Calculated properties

PrNi2B2C in I4/mmm, (110) surface, no spin
functional: r2SCAN
surface energy σ: 1.62 J/m²

Sn3As3P in No. 199, (100) slab
functional: r2SCAN+rVV10
surface energy σ: 0.59 J/m²